## reaction Mo((CH3)3CN)2(N(CH3)2)2* + H* → Mo((CH3)3CN)2(N(CH3)2)* + HN(CH3)2* on Si-terminated tetragonal MoSi2(112)
r²SCAN+rVV10//rev-vdW-DF2 results
remark: the same calculation in rev-vdW-DF2 missed its lab check; the barrier may be far too high, as the path may not begin at the reactant's lowest pose
E_act vs. separately adsorbed reactants: 1.73 eV

## isolated Mo adatom on Pt(100)
RPBE results
remark: the same calculation in r2SCAN+rVV10 missed its lab check on metal adatoms; the adatom is metastable, as it's lower once it enters or rearranges the surface
adatom adsorption energy E_ads (gas-phase atom as zero, negative if bound): -5.386 eV

## a-SiO₂ (4.1 OH/nm²), band of the skeletal bend at CH bonded to two C and Hf (mixed with the skeletal bend at Hf bonded to five C, two N and O; bend of CH bonded to two C and Hf; the higher in wavenumber of 2 such; 2 modes per cell) at the reacting site before the step O-H* + O-Hf(C5H5)(NMe2)2* → (O)2Hf(C5H5)(NMe2)* + HNMe2 (earlier: HfCp(NMe2)3 binds at O-H and loses NMe2 as HNMe2), 1.5 nm² cell
DFT-PBEsol results
remark: such values missed their lab check in r2SCAN+rVV10; one small patch, and a learned potential made the glass
intensity-weighted ⟨ν̃_harm⟩: 830 cm^-1

## Al [Fm3̄m], isolated 0.69 nm thick (111) slab, 3 atomic layers
RPBE on rescaled r²SCAN geometries results
density of states at the Fermi level: 0.429 states/(eV atom)

## low-density amorphous InGaZnO₄ (4.75 g/cm³), O atom (bonded to 2 In, 1 Ga and 1 Zn; 3.32 Å from the defect) at interstitial H (charge -1; as a hydroxyl; nearest metals Zn at 2.6 Å, In at 2.7 Å, Ga at 2.7 Å, Zn at 2.8 Å and Ga at 2.9 Å)
DFT (r2SCAN) results
remark: not checked against measurements; a learned potential made the glass; metals trap two of the electrons, and in HSE06 such forms are almost never as stable as charge +1; includes a lasting rearrangement of the glass; without the cell's charged background, about 0.2 eV higher per unit of positive charge; with the core hole its sign may differ
O 1s XPS binding energy shift (initial-state approximation) referenced to the mean of all O sites in the defect-free film: 0.40 eV
initial-state O 1s core-level binding energy shift relative to the same atom in the defect-free structure: -0.54 eV

## bare Ru(0001), reaction HfCl4 → HfCl3* + Cl* at a full inhibitor layer of benzenethiol (bound by PhSH → C6H5* + S* + ½ H2; 1.9 per nm²), 1.57 nm² cell
r²SCAN+rVV10 results
remark: not checked against measurements; the inhibitors move aside, over an unknown barrier
final-state energy with products adsorbed, relative to reactants at infinite separation: -0.74 eV

## adsorbed ZrCl₄ on the distorted bare c-TaN(100) surface, coverage 0.65 per nm², intact
rev-vdW-DF2 results
remark: the thin slab distorts; the surface is metastable, as it has a lower form
shortest Zr-N bond length between adsorbate and surface: 2.16 angstrom

## amorphous In-Ga-Zn-O (In:Ga:Zn = 1:3:2), O atom (neighbours Ga at 1.85 Å (which has 4 O), Ga at 1.88 Å (4 O), In at 2.12 Å (5 O); 3.12 Å from the defect) at an O vacancy (charge +2; the missing O was bonded to 1 In and 2 Ga; nearest metals Ga at 2.2 Å, In at 2.6 Å, Ga at 3.0 Å, Zn at 3.4 Å and In at 3.5 Å)
LAK with a full core hole on r²SCAN geometries results
remark: such values missed their lab check; a learned potential made the glass; includes a lasting rearrangement of the glass
O K-edge XAS onset shift vs. the same atom in the defect-free structure: 0.28 eV
O K-edge absorption centroid shift relative to the same atom without the defect: 0.11 eV

## gas-phase GaF(OH)⁺ production via e⁻ + GaF(OH)₂ → GaF(OH)⁺ + OH + 2e⁻
ωB97M-V//ωB97X-D3(BJ) results
remark: not checked against measurements
thermochemical reaction threshold ΔE(0 K): 12.72 eV

## ion-pair production in the gas phase (e + SnOBr₂ → SnBr₂⁺ + O⁻ + e)
CCSD(T)//ωB97X-D3(BJ) results
remark: not checked against measurements
thermochemical reaction threshold ΔE(0 K): 10.63 eV

## a regular Zn-O bond near the interface of amorphous HfO2 on amorphous InGaZn4O7, 0.2 Å into the amorphous HfO2 from interface 1, total charge 0, reaction: among the atoms of Zn-O + H2O, a step that breaks O-Hf and O-H and forms Ga-O, Zn-O, Zn-O, O-Hf and O-H
RPBE results
remark: one path at one site in one model; not checked against measurements
initial-state energy relative to the isolated neutral site and gas-phase H₂O: 0.72 eV

## amorphous Si₃N₄ film surface with NH₂ and NH site densities of 4.3 and 4.3 nm⁻², respectively, tetrakis(dimethylamido)hafnium adsorbed on a full inhibitor layer of dichlorodimethylsilane (bound by SiMe2Cl2 + H* → SiC2H6Cl* + HCl; 2.6 per nm²), 1.16 nm² cell
transition-state theory on HSE06-D3(BJ)//r²SCAN+rVV10 results
remark: not checked against measurements; one patch of a glass that a learned potential made; the slab has a lower form; with estimated vibrations
Arrhenius Ea for molecular desorption at 250 °C: 0.71 eV
log10 of the first-order rate constant for molecular desorption in s⁻¹ at 150 °C: 10.6
log10 of the first-order rate constant for molecular desorption in s⁻¹ at 250 °C: 12.3

## 2,4-pentanedione (enol tautomer) on bare W(110), coverage 0.88 per nm², intact
rev-vdW-DF2 results
remark: the same calculation in r2SCAN+rVV10 missed its lab check
E_ads (negative for stable adsorption): -2.65 eV

## gas-phase reaction SiH3(NiPr2) + HF → SiH2F(NiPr2) + H2
CCSD(T)//PBE0-D3(BJ) results
reaction enthalpy at 298 K: -146.0 kJ/mol

## HfO2 [Pca21], Si on Hf's site, charge -1, spin 1/2, about C1 symmetry, nucleus: Si with 3 O at 1.68 to 1.71 Å, part of the defect and with the most spin
hybrid DFT (HSE06) results
remark: the electron may be partly the host's own; the isotropic part lacks core polarization
weakest principal silicon-29 hyperfine coupling: -1722 MHz
median-magnitude eigenvalue of A(²⁹Si): -1723 MHz
silicon-29 hyperfine interaction along the principal axis of strongest coupling: -1898 MHz

## wurtzite AlN(0001) capacitor with short-circuited Ni(111) electrodes, 8 cation planes thick, fcc Ni strained to fit the film, abrupt single-domain model, planes counted from the interface that the polarization points away from
r²SCAN+rVV10 results
remark: not checked against measurements
out-of-plane polar offset Δz(cation–anion) at cation plane 1: 0.57 angstrom
out-of-plane polar offset Δz(cation–anion) at cation plane 2: 0.59 angstrom
out-of-plane polar offset Δz(cation–anion) at cation plane 3: 0.59 angstrom
out-of-plane polar offset Δz(cation–anion) at cation plane 4: 0.59 angstrom
out-of-plane polar offset Δz(cation–anion) at cation plane 5: 0.59 angstrom
out-of-plane polar offset Δz(cation–anion) at cation plane 6: 0.59 angstrom

## fragmentation of surface-bound CH₃C(C)(CH₂)NH₂ into surface-bound CH₃C(C)CH₂ and NH₂ on the (001) face of beta-Mo₂N terminated by molybdenum and nitrogen
harmonic transition-state theory on rev-vdW-DF2 results
remark: this method missed its lab check on barriers
log10 of the forward rate constant in s⁻¹ at 200 °C: 4.6
log10 of the forward rate constant in s⁻¹ at 300 °C: 6.4
log10 of the forward rate constant in s⁻¹ at 400 °C: 7.7
log10 of the backward rate constant in site⁻¹ s⁻¹ at 300 °C and unit coverages: 0.4

## an adlayer of MoCp on Mo(321), 1.67 nm² cell
RPBE//rev-vdW-DF2 results
remark: not checked against measurements; at best metastable in rev-vdW-DF2
mean formation energy per adsorbate at 3.0 per nm², against Mo(s), CH₄(g) and H₂(g): 5.57 eV

## product adduct in the gas-phase ligand-exchange reaction of WCl₅ with Zn(C₂H₅)₂ to give W(C₂H₅)Cl₄ and Zn(C₂H₅)Cl, doublet
ωB97X-V results
Zn-Cl bond distance (bond that forms during the reaction): 2.37 angstrom
Zn-Cl Mayer bond order (bond formed by the reaction): 0.48

## oxygen-vacancy–sulfur complex near the amorphous SiO₂/amorphous InGaZnO₄ interface (model no. 2), 1.3 Å into the amorphous InGaZnO4 from interface 2
TASK results
remark: one site in one model; a metastable level in HSE06; the glass itself may hold the carrier; includes a wider rearrangement of the stack; its depth differs with its charge; the same calculation in HSE06 missed its lab check
Et − Ev (+3/+2), a-InGaZnO₄: 0.12 eV
Et − Ev (+2/+1), a-InGaZnO₄: 1.85 eV

## 4H-SiC [P63mc], Co on Si's site, 4H polytype, charge 0, spin 1/2, on the hexagonal site of Si, about Cs symmetry, nucleus: Co with 4 C at 1.92 to 1.96 Å, part of the defect and with the most spin
r²SCAN on HSE06 geometries results
remark: may be spin-contaminated
spin density integrated over the atom's Voronoi cell: 0.862 electrons

## MgO, N at an interstitial site, charge -1
r²SCAN + T-matrix results
remark: not checked against measurements; the defect's scattering is probably a little low; a weak resonance can come from the cell's size; rough, as an atom is too loosely held to be harmonic
resonant frequency of phonon–defect scattering: 2.8 THz

## amorphous Al₂O₃ surface with an OH density of 7.2 nm⁻², reaction MoCl5 → MoCl4* + Cl* at a full inhibitor layer of methanesulfonic acid (bound by MeSO3H + OH* → CH3SO3* + H2O; 3.6 per nm²), 1.11 nm² cell, gas at 10 Pa
transition-state theory on HSE06-D3(BJ)//r²SCAN+rVV10 results
remark: not checked against measurements; a surface atom is drawn up, over an unknown barrier; one patch of a glass that a learned potential made; the product can fall back, so it assumes a further step that takes 1 s; the slab has a lower form; with estimated vibrations
log10 of the net rate per site in s⁻¹ at 250 °C, for this reaction in the absence of competing ones: -18.7
log10 of the net rate per site in s⁻¹ at 400 °C, for this reaction in the absence of competing ones: -15.1
log10 of the net rate per site in s⁻¹ at 550 °C, for this reaction in the absence of competing ones: -12.9

## Ti(CH₃)₂(a) → Ti(CH₃)(a) + CH₃(a), TiN(100), N/Ti termination
rev-vdW-DF2 results
remark: this method missed its lab check
Ea from the adsorbed reactant: 1.59 eV